Calculated properties

barium triselenide (BaSe3) [Cmcm] / DFT (PBEsol) (remark: without LO-TO splitting) / maximum zone-center phonon frequency (no LO-TO splitting): 270 cm^-1